Simulation summary

Q: What does r²SCAN give for orthorhombic Sc<sub>2</sub>Zn<sub>3</sub>Al<sub>3</sub> (space group Pmmm)?
A: The D(E<sub>F</sub>) is 0.42 per eV per atom.

Task: estimate the r²SCAN result for tetragonal MnCoIr<sub>2</sub> (space group I-4m2).
Answer: D(E<sub>F</sub>) 0.98 per eV per atom

Q: What does r²SCAN give for monoclinic RhSbTe (space group P2<sub>1</sub>/c)?
A: The D(E<sub>F</sub>) is 0.11 per eV per atom.

Task: estimate the r²SCAN result for VNiAs (space group P-62m).
Answer: D(E<sub>F</sub>) 0.80 per eV per atom

Task: estimate the r²SCAN result for orthorhombic LaNiGa<sub>2</sub> (space group Cmmm).
Answer: D(E<sub>F</sub>) 0.64 per eV per atom

Task: estimate the r²SCAN result for orthorhombic Y<sub>7</sub>Co<sub>2</sub>Se<sub>2</sub> (space group Imm2).
Answer: D(E<sub>F</sub>) 0.58 per eV per atom

Task: estimate the r²SCAN result for orthorhombic LaYPd<sub>2</sub>In<sub>4</sub> (space group Amm2).
Answer: D(E<sub>F</sub>) 0.58 per eV per atom

Q: What does r²SCAN give for monoclinic SrMg<sub>11</sub>Al (space group C2/m)?
A: The D(E<sub>F</sub>) is 0.40 per eV per atom.

Task: estimate the r²SCAN result for Ca2Ga3 (space group Fdd2).
Answer: D(E<sub>F</sub>) 0.36 per eV per atom

Task: estimate the r²SCAN result for A15 Ta<sub>3</sub>Ge (space group Pm-3n).
Answer: D(E<sub>F</sub>) 1.21 per eV per atom

Q: What does r²SCAN give for tetragonal SmTiGe (space group I4/mmm)?
A: The D(E<sub>F</sub>) is 0.41 per eV per atom.

Q: What does r²SCAN give for tetragonal Zr<sub>2</sub>Si<sub>2</sub>SeS (space group P4mm)?
A: The D(E<sub>F</sub>) is 0.097 per eV per atom.

Task: estimate the r²SCAN result for tetragonal RuAl<sub>2</sub> (space group I4/mmm).
Answer: D(E<sub>F</sub>) 0.035 per eV per atom

Q: What does r²SCAN+U give for paramontroseite VO<sub>2</sub>?
A: The D(E<sub>F</sub>) is 0.073 per eV per atom.

Q: What does r²SCAN give for Sc4CoAu3 (space group P4/mmm)?
A: The D(E<sub>F</sub>) is 0.53 per eV per atom.

Q: What does r²SCAN+rVV10 give for orthorhombic SrGeBi (space group Cmcm)?
A: The D(E<sub>F</sub>) is 0.39 per eV per atom.